DFT results

[HSE06 hybrid DFT] 2H-WS2, K at the W position (K(W)): shortest K–S bond length, q = 0 = 2.58 Å, off-center distance of the K dopant, charge state 0 = 0.46 Å, shortest K–S bond length, q = -1 = 2.62 Å, off-center distance of the K dopant, charge state -1 = 0.25 Å, shortest K–S bond length, q = -2 = 2.65 Å, off-center distance of the K dopant, charge state -2 = 0.03 Å